DFT-r2SCAN run on tetragonal CaGeSe2 (P4/mmm) finished: E_above_hull = 81 meV atom⁻¹, cohesive energy = 3.95 eV per atom, density = 4.61 g/cm^3
r2SCAN+U run on triclinic CaCrO7P2 (P-1) finished: volume dependence of the magnetic moment, ∂ln m/∂ln V = 0.07, hydrostatic bulk modulus = 59.9 GPa
DFT-r2SCAN run on Cr2MnPt9 (P4/mmm) finished: calculated bandgap = 0.00 eV
DFT-r2SCAN run on NASICON-type AgO12P3Sn2 finished: electric field gradient V_zz at Ag = -5.59 ×10²¹ V/m², quadrupole asymmetry parameter for silver = 0.00, electric field gradient V_zz at Sn = -0.23 ×10²¹ V/m², quadrupole asymmetry parameter for tin = 0.00, electric field gradient V_zz at P = 0.61 ×10²¹ V/m², quadrupole asymmetry parameter for phosphorus = 0.21
DFT-r2SCAN run on cubic Co3Sn7 (Im-3m) finished: wavelength at the reflectance minimum = 460 nm, reflectance at the dip minimum = 55 %
DFT-r2SCAN run on hexagonal NiYZn4 (P-6m2) finished: density of states at the Fermi energy = 0.51 per eV per atom
DFT-r2SCAN run on orthorhombic In2La5Ni (Pbam) finished: La 5d PDOS at E_F (states/eV/La atom) = 0.99, La 4f PDOS at E_F (states/eV/La atom) = 0.11, Ni 3d PDOS at E_F (states/eV/Ni atom) = 0.32, In 5s PDOS at E_F (states/eV/In atom) = 0.026, In 5p PDOS at E_F (states/eV/In atom) = 0.75
DFT-r2SCAN run on hexagonal Au2NbS4V (P-6m2) finished: volume dependence of the magnetic moment, ∂ln m/∂ln V = 4.89, hydrostatic bulk modulus = 82.8 GPa
r2SCAN+rVV10 run on monoclinic BaI6Zr (C2/m) finished: first-neighbor distance r(Zr–I) = 2.84 Å, first-neighbor distance r(Ba–I) = 3.40 Å
DFT-r2SCAN run on orthorhombic GaNaO4Pd (Imma) finished: E_above_hull = 5 meV atom⁻¹, cohesive energy = 4.17 eV per atom, density = 5.39 g/cm^3
DFT-r2SCAN run on tetragonal Au3Pd12V (P4/mmm) finished: distance between nearest palladium atoms = 2.70 Å, first-neighbor distance r(V–Pd) = 2.70 Å, first-neighbor distance r(Pd–Au) = 2.78 Å
r2SCAN+rVV10 run on monoclinic I3Nb (C2/m) finished: formation energy = -0.59 eV per atom
r2SCAN+rVV10 run on Cs4PrAc3S8 (R-3m) (remark: 4f levels left out) finished: E_above_hull = 6 meV atom⁻¹, density = 4.94 g/cm^3, formation energy per atom including spin-orbit coupling = -2.155 eV per atom
DFT-r2SCAN run on SrAu2Ga5 (Immm) finished: mean Bader basin volume V_Bader of Sr = 19.2 Å³, mean Bader basin volume V_Bader of Au = 25.7 Å³, mean Bader basin volume V_Bader of Ga = 17.8 Å³
r2SCAN+rVV10 run on orthorhombic CsHgHoTe3 (Cmcm) finished: average electron effective mass = 0.37 mₑ
r2SCAN+rVV10 run on triclinic C20H24F6N6O2Si (P-1) finished: average electron effective mass = 4.50 mₑ